First-principles data

We ran hybrid DFT (HSE06) on wurtzite beryllium monoxide (under uniaxial strain of +1% in the [11-20] direction) and found that its calculated direct gap Eg,dir is 9.437 eV. As measured, unstrained BeO (P63mc) has a band gap of 10.4 eV. We ran vdW-DF2 on InHfN2 in P4/mmm and found that its V/N is 13.5 A^3/atom. When Mg6TeS5 in Cm is calculated with rVV10 (remark: doubtful), the hole conductivity effective mass (directional harmonic mean) is 0.696 m_e. We ran HSE06+D3(BJ) on WTiV2S8 in Pmm2 and found that its D(E) averaged from about 0.4 eV below to about 0.4 eV above EF is 0.142 states/eV per atom, its degree of spin polarisation around EF is 26.22 % and its highest spin moment of any atom is 0.929 Bohr magnetons. We ran TASK on MgCdZn2O4 in I-4m2 and found that its me* is 0.26 m_e. When OsNaCsO4 in I-4 is calculated with r2SCAN+D3(BJ)-ATM, the calculated Eg is 1.42 eV. When CrGaNb2O8 in C2/m is calculated with hybrid DFT (HSE06), the ΔHf is -2.39 eV/atom. When Ir3CoW2 in R-3m is calculated with DFT-PBEsol (remark: not the ground state), the magnetic moment is 0.22 μB/atom. When Rb2H4SeSI2 in Pmm2 is calculated with DFT-PBEsol, the ΔHf is -0.70 eV/atom. When TiAgKF6 in P312 is calculated with DFT (r2SCAN) (remark: doubtful: two programs disagree under PBEsol), the c lattice constant is 5.111 angstrom. We ran DFT (r2SCAN) on RhIr2V in P4/mmm (-2% biaxial strain parallel to (110)) and found that its V/N is 13.3 A^3/atom. When Au2MgSr in P4/mmm is calculated with hybrid DFT (HSE06), the V/N is 23.0 A^3/atom. When RhAl2 in Pmmm is calculated with HSE12s, the calculated Eg is 0.00 eV. When AgYSeTe in R-3m is calculated with rMS-RPBEl, the hole conductivity effective mass (directional harmonic mean) is 0.740 m_e. When AuCoBa2N in P4/mmm is calculated with PBEsol+SOC, the D(E) averaged from about 0.2 eV below to about 0.2 eV above EF is 0.484 states/eV per atom. When VCo2 in Immm is calculated with PBEsol+SOC, the magnetic moment is 0.41 μB/atom. When B2 nickel monoaluminide (under uniaxial strain of -2% in the [110] direction) is calculated with DFT-PBEsol, the calculated Eg is 0.00 eV. When unstrained NiAl (CsCl structure, Pm-3m) is measured, the band gap is 0 eV (metallic, no gap). We ran TASK on 2H-carborundum (-0.75% biaxial strain parallel to (11-20)) and found that its calculated Eg is 3.01 eV. In experiments on unstrained SiC (2H, P63mc), the band gap is 3.2 eV. When Al4BAs5 in R3m (in the Al4BP5 lattice) is calculated with hybrid DFT (HSE06), the calculated direct gap Eg,dir is 1.505 eV. We ran PET-OMat-S (machine-learned potential) on NiMn2Cr in P4/mmm (under uniaxial strain of +1.5% in the [100] direction, other dimensions fixed) and found that its E_strain is 1.004 meV/atom and its uniaxial stress (+ tensile, − compressive) is 1.855 GPa. When cubic boron monoarsenide (applied [110]–[001] shear of +3.38%) is calculated with GAM, the E_strain is 7.769 meV/atom and the shear stress component is 5.355 GPa. When AuZr2As4 in P-4m2 is calculated with DFT (LDA), the ΔHf is -0.74 eV/atom. We ran hybrid DFT (HSE06) on Cd5SSeTe3 in R3m and found that its minimum optical phonon frequency ω_min at the Γ point (imaginary modes negative) is 22.67 cm^-1. We ran r2SCAN+rVV10 on Au2Mn in I4/mmm and found that its magnetic moment is 1.40 μB/atom. In experiments on it, the saturation moment per atom is 1.16 μB (tetragonal, in a saturating field, field-induced ferromagnetic state, extrapolated to infinite field and 0 K, magnetization).